compound, space group, theory, result
Mn₃O₄F₂, #8, r²SCAN+U, shortest Mn–O bond length 1.78 Å; shortest Mn–F bond length 1.91 Å
Y₃NiAu, #12, DFT (r2SCAN), dNN(Ni–Ni) 2.44 Å; shortest Y–Ni bond length 2.69 Å; dNN(Au–Au) 2.86 Å